First-principles data

Task: estimate the PET-OMat-S (machine-learned potential) result for SrCa₂N₂ [P3̄m1, #164].
Answer: arithmetic mean of the Voigt and Reuss shear moduli 28.28 GPa, Hill-averaged Young's modulus 73.64 GPa, elastic stiffness constant C11 117.6 GPa, elastic stiffness constant C12 44.00 GPa, elastic stiffness constant C13 48.60 GPa and elastic stiffness constant C33 64.40 GPa

Q: What does SevenNet-0+D3(BJ) (machine-learned potential) give for BaYNO [Pca21]?
A: The arithmetic mean of the Voigt and Reuss shear moduli is 18.13 GPa, the Hill-averaged Young's modulus is 49.89 GPa, the ν_VRH is 0.376, the speed of sound (longitudinal, polycrystalline) is 4.269 km/s, the speed of sound (shear waves, polycrystal) is 1.905 km/s and the θ_D from the mean sound velocity is 230.9 K.

Task: estimate the MACE-MPA-0 (machine-learned potential) result for BAl₄PSb₂As₂ [Pm, #6].
Answer: arithmetic mean of the Voigt and Reuss shear moduli 29.94 GPa, Hill-averaged Young's modulus 78.81 GPa, maximum zone-centre phonon frequency ω_max of the modelled cell 472.5 cm^-1, BAl₄PSb₄–BAl₄PAs₄ mixing energy (R3m endmembers as reference) 15.85 meV/atom, ν_VRH 0.316 and empirically predicted hardness H_V 4.521 GPa

Q: What does SevenNet-l3i5 (machine-learned potential) give for Pb₂RuBiO₆ [P2₁/c, #14] (remark: not the ground state)?
A: The arithmetic mean of the Voigt and Reuss shear moduli is 30.91 GPa, the Hill-averaged Young's modulus is 85.35 GPa, the ν_VRH is 0.380, the speed of sound (longitudinal, polycrystalline) is 4.170 km/s, the speed of sound (shear waves, polycrystal) is 1.833 km/s and the θ_D from the mean sound velocity is 250.9 K.

Q: What does PET-OMat-S (machine-learned potential) give for Zr₄Ti₄Cu₃Ag [Cm, #8]?
A: The arithmetic mean of the Voigt and Reuss shear moduli is 44.39 GPa, the Hill-averaged Young's modulus is 117.0 GPa, the maximum zone-centre phonon frequency ω_max of the modelled cell is 267.0 cm^-1, the ZrTiAg–ZrTiCu mixing energy (I4mm endmembers as reference) is 14.77 meV/atom, the ν_VRH is 0.318 and the speed of sound (longitudinal, polycrystalline) is 5.017 km/s.

Task: estimate the SevenNet-l3i5 (machine-learned potential) result for CaBiO2I [Cmcm].
Answer: arithmetic mean of the Voigt and Reuss shear moduli 16.77 GPa, Hill-averaged Young's modulus 43.75 GPa, ν_VRH 0.305, speed of sound (longitudinal, polycrystalline) 3.136 km/s, speed of sound (shear waves, polycrystal) 1.662 km/s and θ_D from the mean sound velocity 196.4 K

Q: What does PET-OMat-S (machine-learned potential) give for ordered Cd₀.₇₅Zn₀.₂₅Se [I4̄2m, #121]?
A: The arithmetic mean of the Voigt and Reuss shear moduli is 18.02 GPa, the Hill-averaged Young's modulus is 47.84 GPa, the elastic stiffness constant C11 is 60.85 GPa, the elastic stiffness constant C12 is 38.78 GPa, the elastic stiffness constant C13 is 39.01 GPa and the elastic stiffness constant C33 is 60.76 GPa.

Q: What does PET-OMat-S (machine-learned potential) give for Ti₃MoC₄ [C2/m, #12]?
A: The arithmetic mean of the Voigt and Reuss shear moduli is 183.3 GPa, the Hill-averaged Young's modulus is 449.5 GPa, the ν_VRH is 0.226, the speed of sound (longitudinal, polycrystalline) is 9.394 km/s, the speed of sound (shear waves, polycrystal) is 5.590 km/s and the θ_D from the mean sound velocity is 850.3 K.

Q: What does MACE-MPA-0+D3(BJ) (machine-learned potential) give for BiSb₃P₄S₄ [P1, #1] (remark: doubtful: it relaxed to a cell whose proportions differ from the given one's by over 8%)?
A: The arithmetic mean of the Voigt and Reuss shear moduli is 13.36 GPa, the Hill-averaged Young's modulus is 33.62 GPa, the maximum zone-centre phonon frequency ω_max of the modelled cell is 415.5 cm^-1 and the ν_VRH is 0.259.

Task: estimate the PET-OMAD-S (machine-learned potential) result for TaVCu [Cmmm, #65].
Answer: arithmetic mean of the Voigt and Reuss shear moduli 53.32 GPa, Hill-averaged Young's modulus 144.9 GPa, maximum zone-centre phonon frequency ω_max of the modelled cell 270.0 cm^-1, ν_VRH 0.359, speed of sound (longitudinal, polycrystalline) 4.560 km/s and speed of sound (shear waves, polycrystal) 2.139 km/s

Task: estimate the PET-OMat-S (machine-learned potential) result for cesium copper tribromide (CsCuBr₃) [I4/mmm, #139].
Answer: arithmetic mean of the Voigt and Reuss shear moduli 4.64 GPa, Hill-averaged Young's modulus 12.14 GPa, elastic stiffness constant C11 22.06 GPa, elastic stiffness constant C12 7.39 GPa, elastic stiffness constant C13 4.62 GPa and elastic stiffness constant C33 18.22 GPa

Task: estimate the PET-OMat-S (machine-learned potential) result for CoCuInBi [Pmc2₁, #26].
Answer: arithmetic mean of the Voigt and Reuss shear moduli 18.70 GPa, Hill-averaged Young's modulus 51.60 GPa, ν_VRH 0.379, speed of sound (longitudinal, polycrystalline) 3.109 km/s, speed of sound (shear waves, polycrystal) 1.371 km/s and θ_D from the mean sound velocity 173.8 K

Q: What does MACE-MPA-0 (machine-learned potential) give for Ca2Mn2P2N [C2/m]?
A: The arithmetic mean of the Voigt and Reuss shear moduli is 40.47 GPa, the Hill-averaged Young's modulus is 101.7 GPa, the ν_VRH is 0.256, the speed of sound (longitudinal, polycrystalline) is 5.586 km/s, the speed of sound (shear waves, polycrystal) is 3.197 km/s and the θ_D from the mean sound velocity is 420.2 K.

Task: estimate the EAM (force field) result for FeCoPt₄Ni₃ [Cm, #8].
Answer: arithmetic mean of the Voigt and Reuss shear moduli 54.34 GPa, Hill-averaged Young's modulus 150.0 GPa, maximum zone-centre phonon frequency ω_max of the modelled cell 247.3 cm^-1, Fe₂Pt₄Ni₃–Co₂Pt₄Ni₃ mixing energy (C2/m endmembers as reference) -0.799 meV/atom, ν_VRH 0.380 and speed of sound (longitudinal, polycrystalline) 4.204 km/s

Task: estimate the HSE06 result for ordered MnAl₁.₅Ga₁.₅ [C222, #21] (remark: doubtful).
Answer: arithmetic mean of the Voigt and Reuss shear moduli 37.12 GPa, Hill-averaged Young's modulus 93.57 GPa, maximum zone-centre phonon frequency ω_max of the modelled cell 309.7 cm^-1, MnAl₃–MnGa₃ mixing energy (I4/mmm endmembers as reference) -3.284 meV/atom, ν_VRH 0.260 and speed of sound (longitudinal, polycrystalline) 4.712 km/s

Task: estimate the PET-MAD-S 1.6 (machine-learned potential) result for C40 niobium digermanide.
Answer: arithmetic mean of the Voigt and Reuss shear moduli 115.7 GPa, Hill-averaged Young's modulus 271.2 GPa, elastic stiffness constant C11 265.9 GPa, elastic stiffness constant C12 38.24 GPa, elastic stiffness constant C13 76.49 GPa and elastic stiffness constant C33 347.3 GPa